Calculated properties

## [CdF(OH)(H2O)3]⁰(aq), distorted trigonal bipyramidal, singlet
ωB97M-V/SMD//B3LYP-D4 with no outer waters results
remark: a structure keeps a stray imaginary mode
Cd partial atomic charge (IAO): 1.57 e
IAO atomic charge of the fluorine ligand: -0.88 e
mean q_IAO per H₂O ligand: 0.05 e
hydroxide ligand IAO charge: -0.83 e
most positive H atomic charge (IAO): 0.428 e

## corundum-type gallium sesquioxide, H_O center, +1 charge state, 1 × 10²⁰ defects per cm³, at 300 K within the relaxation time approximation, excluding scattering by free carriers
PBEsol (partly with r²SCAN force constants) + T-matrix and Boltzmann transport results
remark: the same calculation in r2SCAN missed its lab check on dopants that give free carriers; the defect's scattering is probably a little low
cut-off frequency below which phonon modes account for 50% of the lattice heat conduction: 2.4 THz
phonon mean free path Λ corresponding to a normalized cumulative thermal conductivity of 50%: 63 nm

## reactant complex of the gas-phase reaction Ru(cyclo[CHCHCHCHN])(EtCp) + Si(OH)(NH2)3 → Ru(cyclo[CHCHCHCHN])(OSi(NH2)3) + EtCpH, singlet; second reactant: a molecular model of a silanol on nitride; surface modeled: silicon nitride; EtCpH: 1-ethylcyclopentadiene
ωB97X-D3(BJ) results
Ru-C bond length (bond that breaks during the reaction): 2.15 Å
Mayer bond order of the Ru–C bond broken in the reaction: 2.55
H-O bond length (bond that breaks during the reaction): 0.98 Å
Mayer bond order of the H–O bond broken in the reaction: 0.89
Ru-O bond distance (bond that forms during the reaction): 3.77 Å
Mayer bond order of the new Ru–O bond made by the reaction: 0.00

## gaseous Sb(NH2), name: amidoantimony
ωB97M-V//ωB97X-D3(BJ) results
remark: a ground state's spin is unsure
E(cation//cation) − E(cation//neutral): -0.27 eV
ΔE_relax (anion, neutral geometry → anion geometry): -0.05 eV

## AlN(0001) with 0.75 ML NH2 and 0.25 ML NH3 together capping every top Al atom, Hf atom (bonded to 4 Cl, and to 3 N of the surface) of intact adsorbed HfCl4, θ = 1.00 nm⁻²
PBEsol ΔSCF on r²SCAN+rVV10 geometries results
remark: its lab check passed, but had no case like this; the slab has an unscreened polarization field; the slab's own field lowers the top's lines by roughly 0.55 eV against the substrate's; its calibration, in a metal, may not carry over; less sure for a transition metal in a compound
EB(Hf 4f7/2) (adsorbate-free surface E_vac = 0, calibrated to one experimental line): 20.05 eV

## amorphous InGaZnO4, In atom (with a share of the trapped electrons; neighbours O at 2.09, 2.10, 2.23 and 2.37 Å; nearest metal In at 2.81 Å; 1.96 Å from the defect) at an O vacancy (charge 0; the missing O was bonded to 2 In and 1 Zn; nearest metals In at 1.7 Å, In at 2.0 Å, Zn at 2.6 Å, Ga at 3.4 Å and Ga at 3.7 Å)
HSE06 ΔSCF on r²SCAN geometries results
remark: not checked against measurements; a learned potential made the glass
In 3d BE shift vs. mean In BE of the defect-free film: -0.38 eV

## H/Si(100)-(2×1) with H-Si-Si-H dimers, etch step (*Si)2(*SiH)SiH + NF2(g) → (*Si)2(*SiH)Si• + NHF2(g) (NF2• taking H), in-plane cell area of 1.18 nm²
r²SCAN+rVV10 results
N-H distance at the transition state (a bond that the reaction forms): 1.37 Å
silicon–hydrogen separation in the transition state for the bond that breaks: 1.69 Å
lower limit of the transition-state imaginary vibrational frequency: 1306 1/cm

## interstitial O in amorphous In-Ga-Zn-O with an In:Ga:Zn atomic ratio of 2:1:3, at a site where it rests at charge 0 as a peroxide ion, with O bonded to Zn at 1.95 Å, Zn at 2.13 Å, In at 2.24 Å, and O bonded to Zn at 2.02 Å, Ga at 2.16 Å, Zn at 2.47 Å
DD-PBE0 results
remark: a learned potential made the glass; not checked against measurements, and a related check on crystals missed; a single hole may be bound too weakly; one site in one model; includes a lasting rearrangement of the glass; a lower form of another sort isn't counted
correlation energy U: -1.33 eV

## gas-phase reaction SiCpH3 → SiCpH2 + H
PBE0-D3(BJ) results
interatomic distance from silicon to the hydrogen atom of the leaving ligand in the reactant: 1.487 Å
total Wiberg-Mayer bond order to the dissociating ligand: 0.95
relaxed force constant of the cleaved bond, before cleavage: 279 N/m
QTAIM charge of the leaving ligand in the reactant: -0.68 e
vertical electronic dissociation energy (unrelaxed fragments): 382 kJ mol⁻¹

## reaction TaCl3Br(g) + e⁻ → TaCl2Br⁺(g) + Cl(g) + 2e⁻
CCSD(T)//ωB97X-D3(BJ) results
remark: not checked against measurements
thermochemical threshold Eth(0 K): 11.78 eV

## PtAl [P2_13, cubic], freestanding (110) thin film (t = 0.34 nm), 6 atomic planes thick, aluminum outermost on each side, initially 0.65 Å from the aluminum–platinum plane beneath
r2SCAN results
N(EF): 0.504 states/(eV atom)

## ruthenium monosilicide [Pm-3m, cubic], Si_Ru center
r2SCAN results
defect relaxation volume (216-site supercell): 3.4 Å^3
d_min(defect–Si): 2.58 Å
net atomic charge of the Si defect atom from Bader analysis: -0.05 e

## diamond-structure Ge (Fd-3m) in which Ga replaces 0.463% of the atoms (N_Ga = 2.0×10²⁰ cm⁻³), periodic arrangement of neutral dopant atoms, undoped bulk r2SCAN cell dimensions, without spin-orbit coupling, E_CBM evaluated at L
r2SCAN results
remark: not checked against measurements
host-core-aligned shift of the valence band maximum (VBM) with doping: 0.030 eV
valence-band-edge spectral weight after doping: 99 %
Ga contribution to the valence band maximum: 0.8 %
CBM shift upon doping, with host-core alignment: 0.019 eV
fraction of spectral weight preserved at the conduction band edge: 99 %
gallium character of the conduction band edge: 0.3 %

## IrAl [Pm-3m, cubic], freestanding (111) thin film (t = 1.12 nm), 13 atomic planes, both outermost planes Al, [10-1] transport at 300 K, from projections onto atom-centered spheres
r2SCAN results
fraction of the ballistic conductance carried by layer 1 from the top (Al): 3.3 %
fraction of the ballistic conductance carried by layer 2 from the top (Ir): 20.0 %
fraction of the ballistic conductance carried by layer 3 from the top (Al): 1.7 %
fraction of the ballistic conductance carried by layer 4 from the top (Ir): 12.3 %
fraction of the ballistic conductance carried by layer 5 from the top (Al): 0.7 %
fraction of the ballistic conductance carried by layer 6 from the top (Ir): 11.6 %

## LiSr2Ge3 [Pnnm, orthorhombic], r2SCAN-relaxed structure, c < a < b
PBEsol results
(ρ₀λ)_a, constant mean free path: 79.8 ×10⁻¹⁶ Ω m²
ρ₀λ product along b (constant mean free path approximation): 970 ×10⁻¹⁶ Ω m²
c-axis ρ₀λ figure of merit in the constant-mean-free-path approximation: 20.1 ×10⁻¹⁶ Ω m²
ratio λ/⟨σ⟩ of mean free path to direction-averaged conductivity (constant λ): 47.4 ×10⁻¹⁶ Ω m²

## In-Ga-Zn oxide (amorphous, 10:1:1 metal atomic ratio), In atom (bonded to 5 O at 2.08 to 2.19 Å) (the higher in coupling of 2 such), undefected host, quenched structure no. 4
LAK on r²SCAN geometries results
remark: such values missed their lab check, which had only other elements; a learned potential made the glass
¹¹⁵In C_Q: 202 MHz

## (101) surface of α-cristobalite SiO2 with a single-silanol density of 4.9 nm⁻², C atom (in C8H8O2Ru; bonded to H, 2 C and Ru; one of 4 alike) of the adsorbed product of the step Ru(chd)(CO)3 → Ru(chd)(CO)2* + CO (chd = 1,3-cyclohexadiene), θ = 0.61 nm⁻²
HSE06 ΔSCF on r²SCAN+rVV10 geometries results
remark: its lab check passed, but had no case like this; the product may have lower forms
EB(C 1s) (adsorbate-free surface E_vac = 0, calibrated to one experimental line): 289.79 eV

## gas-phase EI fragmentation pathway BCl2(NH2) + e⁻ → [BCl2]⁺ + NH2 + 2e⁻
CCSD(T)//ωB97X-D3(BJ) results
remark: not checked against measurements
thermochemical threshold Eth(0 K): 13.09 eV

## Cu2O(100) with 5.6 bridging OH per nm² (a model of copper's native oxide), reaction O-H* + SiMe2(NMe2)2 → O-SiMe2(NMe2)* + HNMe2 (SiMe2(NMe2)2 = bis(dimethylamino)dimethylsilane), 1.43 nm² cell, gas at 10 Pa
transition-state theory on rev-vdW-DF2//r²SCAN+rVV10 results
remark: this method missed its lab check on sticking probabilities
lg(r_net / s⁻¹) per site, competing pathways excluded, T = 150 °C: -4.1
lg(r_net / s⁻¹) per site, competing pathways excluded, T = 250 °C: -3.9
lg(r_net / s⁻¹) per site, competing pathways excluded, T = 350 °C: -3.8
lg(r_net / s⁻¹) per site, competing pathways excluded, T = 450 °C: -3.6

## 4H-carborundum, O_C-O_C pair, ground-state configuration in each charge state
HSE06 results
remark: not checked against measurements
defect relaxation volume for q = 0: 2.9 Å^3
rate of change of formation energy with (001) in-plane biaxial tensile strain at charge 0: -69 meV/%
strain derivative of the defect formation energy for uniaxial stress along [100] (tensile strain positive), charge state 0, minimum over defect orientations: -148 meV/%
highest slope of formation energy vs. tensile strain among defect orientations, uniaxial stress along [100], charge 0: 71 meV/%

## amorphous HfO2 with 6.7 OH per nm², surface O atom (bonded to Hf, and to Hf of the adsorbate; level with the adsorbate-free surface's top heavy atom) beside the adsorbed product of the step O-H* + Hf(NMe2)4 → O-Hf(NMe2)3* + HNMe2, coverage 0.84 per nm²
PBEsol ΔSCF on r²SCAN+rVV10 geometries results
remark: its lab check passed, but had no case like this; one small patch, and a learned potential made the glass; the product may have lower forms
EB(O 1s) (adsorbate-free surface E_vac = 0, calibrated to one experimental line): 534.61 eV
O 1s core-level shift with respect to the substrate line: 0.10 eV

## Pd(allyl)(g) + e⁻ → Pd(g) + allyl⁻(g)
PBE0-D3(BJ)//ωB97X-D3(BJ) results
remark: not checked against measurements
thermochemical threshold Eth(0 K): 1.28 eV

## the gas-phase reaction MoH2Cp2 → MoCp2 + H2
rev-vdW-DF2//ωB97M-V results
remark: the same calculation in ωB97M-V missed its lab check on main-group barriers; a bond opens before this saddle, over an unknown barrier; the products need a change of spin
activation enthalpy ΔH‡ at 298 K, one step: 162.0 kJ mol⁻¹

## gallium zinc oxide (amorphous, 5 Ga per 1 Zn), Zn atom (neighbours O at 1.86, 1.94 and 1.95 Å; nearest metal Ga at 3.13 Å; 2.93 Å from the defect) at interstitial H (charge +1; as a hydroxyl; nearest metals Ga at 2.5 Å, Ga at 2.5 Å, Zn at 2.6 Å, Zn at 2.9 Å and Ga at 3.1 Å)
r²SCAN ΔSCF results
remark: not checked against measurements; a learned potential made the glass; without the cell's charged background, about 0.2 eV higher per unit of positive charge
Zn 2p BE shift vs. mean Zn BE of the defect-free film: 0.97 eV